{"formula": "orthorhombic CaPtP", "sg": "Pmc21", "xc": "r2SCAN", "formation enthalpy [eV/atom]": -1.29}
{"formula": "melilite-type Ba2MnSi2O7", "xc": "r2SCAN+U", "formation enthalpy [eV/atom]": -3.13}